Calculations on LiSr2LaTe4 (space group P2/m) with HSE06 yield a calculated direct band gap of 1.59 eV, a calculated energy gap including spin-orbit interaction of 1.32 eV and a calculated min. direct gap (incl. SOC) of 1.32 eV.